Computed values

## Na3RhH6 [Pnma]
HSE06 hybrid DFT results
calculated E_gap: 4.33 eV

## ordered Cs0.5K0.5SH [Pm]
HSE06 hybrid DFT results
calculated E_gap: 4.20 eV